Simulation summary

Calculations on Co (space group #194) (under (11-22)[11-2-3] shear, all other stress components relaxed) with DFT (PBEsol) yield a distance between the Co-Co neighbours that the load stretches most (at 0% shear strain) of 2.458 Å, a distance between the Co-Co neighbours that the load stretches most (at 1.4% shear strain) of 2.474 Å, a distance between the Co-Co neighbours that the load stretches most (at 3.5% shear strain) of 2.502 Å, a distance between the Co-Co neighbours that the load stretches most (at 7% shear strain) of 2.556 Å, a distance between the Co-Co neighbours that the load stretches most (at 8.8% shear strain) of 2.587 Å and a distance between the Co-Co neighbours that the load stretches most (at 10.5% shear strain) of 2.622 Å.
Calculations on CoAl (space group #221) (under uniaxial strain perpendicular to (100), in-plane lattice parameters fixed) with DFT (r2SCAN) (remark: run without spin, though a magnetic state lies lower at the highest stress) yield a distance between the Co-Co neighbours that the load stretches most (at 0% tensile strain) of 2.820 Å, a distance between the Co-Co neighbours that the load stretches most (at 1.2% tensile strain) of 2.854 Å, a distance between the Co-Co neighbours that the load stretches most (at 3% tensile strain) of 2.904 Å, a distance between the Co-Co neighbours that the load stretches most (at 6% tensile strain) of 2.989 Å, a distance between the Co-Co neighbours that the load stretches most (at 9% tensile strain) of 3.074 Å and a distance between the Co-Co neighbours that the load stretches most (at 12% tensile strain) of 3.158 Å.